compound  case  theory  remark  result
O_i in a-Ga-Zn-O (Ga:Zn = 1:5)  at a site where it rests at charge 0 as a peroxide ion, with O bonded to Ga at 1.93 Å, Zn at 2.03 Å, Zn at 2.18 Å, and O bonded to Zn at 2.07 Å, Ga at 2.25 Å  HSE  a learned potential made the glass; not checked against measurements, and a related check on crystals missed; a single hole may be bound too weakly; one site in one model  effective correlation energy U -0.23 eV
single O2 molecule in an interstitial position in amorphous 1:1 In-Zn oxide  at a site beside a void where it rests at charge 0 as a triplet O2 molecule, with O bonded to In at 2.60 Å, and O bonded to Zn at 2.29 Å, Zn at 2.40 Å  HSE06 (relaxed in HSE06)  a learned potential made the glass; not checked against measurements, and a related check on crystals missed; one site in one model; includes a lasting rearrangement of the glass  effective correlation energy U 0.84 eV
O2 molecule at an interstitial site in amorphous InGaZnO with an In:Ga:Zn ratio of 2:3:1  at the edge of a void, where it stays an S = 1 O2 molecule at net charge 0, neither O attached to a metal atom  HISS  a learned potential made the glass; not checked against measurements, and a related check on crystals missed; one site in one model; includes a lasting rearrangement of the glass  effective correlation energy U 0.09 eV
O vacancy near the amorphous SiO2/amorphous InGaZnO4 interface (model 2)  interface 2, depth 3.0 Å into a-SiO2, 2 silicon neighbors  r²SCAN  one site in one model; a nearby site is lower; a lower state of another sort isn't counted; the same calculation in HSE06 missed its lab check  effective correlation energy U (charge +1) -1.49 eV
oxygen interstitial defect in amorphous In-Ga-Zn oxide of metal composition In:Ga:Zn = 3:1:2  at a site where it rests at charge 0 as a peroxide ion, with O bonded to Zn at 2.02 Å, and O bonded to Zn at 1.93 Å, Ga at 1.98 Å, In at 2.39 Å  HSE06 (relaxed in HSE06)  a learned potential made the glass; not checked against measurements, and a related check on crystals missed; one site in one model  effective correlation energy U -0.27 eV
an N vacancy near the interface of Si3N4 on the polar faces of Al0.25Ga0.75N  2.3 Å into the amorphous Si3N4 from interface 2, the N face, (000-1), of Al0.25Ga0.75N against Si3N4, at a site bonded to 3 Si  TASK  one site in one model; a nearby site is lower; a lower state of another sort isn't counted; the defect moves or rebonds away from this site; not converged with the cell's size; the same calculation in HSE06 missed its lab check  effective correlation energy U (charge 0) -0.71 eV; effective correlation energy U (charge -1) 3.28 eV
Ge_2O≡Ge dangling bond near the Ge(001)/Al2O3 interface  bottom interface Ge(001)/Al2O3, no. 2, 0.2 Å on the Ge side  r²SCAN  one site in one model; the same calculation in HSE06 failed its lab check on Si and SiC  effective correlation energy U (charge 0) -0.12 eV
substitutional nitrogen impurity (N_O) in an amorphous oxide of Ga and Zn in the atomic ratio 2:1  O site, originally CN = 4 with r(Ga–O) = 1.85, 1.92 Å and r(Zn–O) = 2.20, 2.24 Å  DD-PBE0  a learned potential made the glass; not checked against measurements, and a related check on crystals missed; a single hole may be bound too weakly; one site in one model; may include the glass's own relaxation  effective correlation energy U 0.29 eV
N vacancy near the interface of pseudomorphic Al0.25Ga0.75N on GaN(0001)  1.0 Å into the Al0.25Ga0.75N from interface 1, the Ga-face (0001) of GaN against Al0.25Ga0.75N, site bonded to 4 Ga  HSE  one site in one model; this method missed its lab check  effective correlation energy U (charge +2) -0.09 eV; effective correlation energy U (charge +1) 2.71 eV; effective correlation energy U (charge 0) 0.06 eV
nitrogen-on-oxygen substitutional defect in amorphous indium-gallium-zinc oxide (In:Ga:Zn molar ratio of 1:4:1)  on a host O site, original nearest neighbours Ga (1.81 Å), Ga (1.91 Å) and In (2.12 Å)  HSE06 (relaxed in HSE06)  a learned potential made the glass; not checked against measurements, and a related check on crystals missed; one site in one model  effective correlation energy U -0.25 eV
+2 charged peroxide defect (self-trapped holes) in amorphous Ga2O3  in a few-Å radius around an O site at the VB edge, original nearest neighbors Ga 1.81 Å, Ga 1.90 Å, Ga 1.94 Å  HSE06 (relaxed in HSE06)  a learned potential made the glass; not checked against measurements, and a related check on crystals missed; one site in one model; includes a lasting rearrangement of the glass  effective correlation energy U -0.29 eV
N occupying the oxygen site in a-In2O3  at an O position whose bonds to In were 2.17, 2.18, 2.29 and 2.37 Å long before the defect was created  HISS  a learned potential made the glass; not checked against measurements, and a related check on crystals missed; a single hole may be bound too weakly; one site in one model  effective correlation energy U 0.44 eV